First-principles data

Within DFT-r2SCAN, Ti6Al2H [P-3m1] is found to have a formation energy of -0.35 eV/atom.

Within DFT-r2SCAN, HfPtSn intermetallic [#216] is found to have a formation energy of -1.09 eV/atom.

Within r²SCAN+rVV10, Sn2Bi2Ge5Te10 [#160] is found to have a formation energy of -0.14 eV/atom.

Within DFT-r2SCAN, Th2MnAl4 intermetallic [#63] is found to have a formation energy of -0.40 eV/atom.

Fe2NiPt2 intermetallic [#12] was studied in DFT-r2SCAN, where its formation energy equals -0.24 eV/atom.

Within DFT-r2SCAN, Sc2OsCu [Fm-3m] is found to have a formation energy of -0.42 eV/atom.

Within DFT-r2SCAN, YAg2Te2I [#160] is found to have a formation energy of -0.82 eV/atom.

LiPbCu2F7 [Cc] was studied in DFT-HSE06, where its formation energy equals -2.18 eV/atom.

manganese chromium sulfide (MnCrS2) [#12] was studied in DFT-r2SCAN, where its formation energy equals -0.96 eV/atom.

Within r²SCAN+rVV10, HfSO7Te [#143] is found to have a formation energy of -2.08 eV/atom.

Within r²SCAN+U, barium lutetium tungsten oxide (Ba2LuWO6) [#139] is found to have a formation energy of -3.17 eV/atom.

copper beryllium arsenide (CuBeAs) [#216] was studied in r²SCAN+rVV10, where its formation energy equals 0.03 eV/atom.

P2OSF4 [#11] was studied in r²SCAN+D4, where its formation energy equals -2.08 eV/atom.

PrAg4Zn intermetallic [#160] was studied in DFT-PBEsol, where its formation energy equals -0.24 eV/atom.

Within DFT-r2SCAN, NiSeO4 [#63] is found to have a formation energy of -0.88 eV/atom.

Mg3Au intermetallic [#82] was studied in DFT-r2SCAN, where its formation energy equals -0.40 eV/atom.

Within PBE0, lithium chromium molybdenum oxide (Li5Cr8Mo3O19) [#1] is found to have a formation energy of -2.16 eV/atom.

lithium holmium oxide (LiHoO2) [#14] was studied in r²SCAN+rVV10, where its formation energy equals -3.25 eV/atom.

Within r²SCAN+rVV10, strontium lead fluoride (SrPbF4) [#123] is found to have a formation energy of -3.43 eV/atom.

Within DFT-r2SCAN, BaSrMo2O6 [P4/mmm] is found to have a formation energy of -2.64 eV/atom.

potassium nickel bromide (KNiBr3) [#62] was studied in r²SCAN+rVV10, where its formation energy equals -1.16 eV/atom.

Within r²SCAN+rVV10, ClO2F [#14] is found to have a formation energy of -0.32 eV/atom.

Within PBE0, cesium lead cadmium fluoride (Cs2PbCdF6) [#225] is found to have a formation energy of -2.58 eV/atom.

strontium zinc oxide (Sr9ZnO10) [#12] (spin-unpolarized) was studied in r²SCAN+U, where its formation energy equals -2.89 eV/atom.